Calculated properties

| crystal | symmetry | theory | static refractive index n(0) | electronic dielectric constant | n(589 nm) | double refraction at long wavelengths | birefringence value (Δn) at λ = 589 nm | νd |
|---|---|---|---|---|---|---|---|---|
| Cs2H6NaRh | P-3m1, trigonal | r2SCAN shifted to the HSE06 gap | 1.73 | 3.01 | 1.78 | 0.011 | 0.012 | 24 |